| compound | symmetry | method | ΔH_f [eV atom⁻¹] |
|---|---|---|---|
| Ni₂Po₂Cl | R3̄m, #166 | DFT-r2SCAN | -0.25 |
| YPd₂Be₃ | R3̄m, #166 | DFT-PBEsol | -0.23 |